Computed values

Calculations on the O–C complex (O_N–C_B) in c-BN (charge +1, spin 1/2, about C3v symmetry, nucleus: B with 4 N at 1.54 to 1.58 Å, 2.33 Å from the atom with the most spin, mean of 3 alike) with r2SCAN on HSE06 geometries yield a ¹¹B nuclear quadrupole coupling eQV_zz/h of 0.54 MHz and a Voronoi spin population of the atom of 0.025 electrons.